First-principles data

compound; functional; longest B bond length in the first coordination shell [Å]
CrB-type NbB; PBEsol; 1.877
CrB-type NiB; PBEsol; 1.787